First-principles data

## bare TiN(100) surface, reaction SiMe2(C2H4CF3)(NMe2) → SiMe2(C2H4CF3)* + NMe2* (SiMe2(C2H4CF3)(NMe2) = (dimethylamino)dimethyl(3,3,3-trifluoropropyl)silane), in-plane cell area 1.16 nm², pressure of the gas 10 Pa
transition-state theory on rev-vdW-DF2//r2SCAN+rVV10 results
remark: this method missed its lab check on sticking probabilities; the product can fall back, so it assumes a further step that takes 1 s; with estimated vibrations
log10 of the site-normalised net rate (s⁻¹) at 150 °C, parallel reactions not considered: -13.0
log10 of the site-normalised net rate (s⁻¹) at 250 °C, parallel reactions not considered: -13.9
log10 of the site-normalised net rate (s⁻¹) at 350 °C, parallel reactions not considered: -14.5
log10 of the site-normalised net rate (s⁻¹) at 450 °C, parallel reactions not considered: -14.8

## clean (110) facet of W, reaction C9H13O3Si* + H2 → SiPh(OMe)3 + H* at a full inhibitor layer of trimethoxy(phenyl)silane (bound by SiPh(OMe)3 → SiC9H13O3* + ½ H2; 1.3 per nm²), lateral cell area: 1.48 nm²
r2SCAN+rVV10 results
remark: some of the layer's molecules broke further as it was packed
d<sub>TS</sub>(H–C) of the bond formed in the reaction: 2.25 Å
H-H separation in the transition state, bond broken in the reaction: 0.77 Å
C-W interatomic distance at the TS geometry (min. of 10 bonds broken in the reaction): 2.13 Å
longest of the 10 scissile C–W bond lengths in the TS geometry: 2.62 Å
O-W interatomic distance at the TS geometry (shorter of two bonds broken in the reaction): 2.28 Å
oxygen–tungsten distance in the transition state for the longer of the two such bonds broken in the reaction: 2.86 Å